We ran HSE06+D3(BJ) on an O vacancy near the interface of a-Al2O3 on ML WSe2 (3-coordinated site (all Al) in amorphous Al2O3, 2.1 Å away from interface 2) (remark: one site in one model; this method missed its lab check) and found that its 27Al isotropic hyperfine interaction at the main spin-bearing atom, charge state +1 is 446.6 MHz. We ran HSE06 on an Al-substituted Si dangling bond back-bonded to two C and one N near the interface between nitrided SiO2 and 4H-SiC(11-20) (d = 0.7 Å into 4H-SiC from interface 2) (remark: one site in one model; this method missed its lab check) and found that its 27Al isotropic hyperfine interaction at the main spin-bearing atom, charge state -1 is 891.4 MHz. When V_As near the interface of coherently strained In0.5Al0.5As on In0.5Ga0.5As(001) (5.1 Å deep in In0.5Al0.5As from interface 1, site coordinated by 2 Al and 2 In) is calculated with HSE06 (remark: one site in one model; this method missed its lab check), the 27Al isotropic hyperfine interaction at the main spin-bearing atom, charge state 0 is 462.9 MHz. We ran HSE06 on O-deficient site (V_O) with added H close to the a-ZrO2/a-Al2O3 interface (z = 1.9 Å into amorphous Al2O3, with z = 0 at interface 1) (remark: one site in one model; the passivant doesn't stay bonded at the defect; this method missed its lab check) and found that its 27Al isotropic hyperfine interaction at the main spin-bearing atom, charge state +2 is 603.9 MHz.